Computed values

| compound | system | functional | conduction band minimum below the vacuum level [eV] |
|---|---|---|---|
| AlAs | film, in (10-10) orientation,, thickness: approx. 14 Å | DFT (PBEsol) | 3.96 |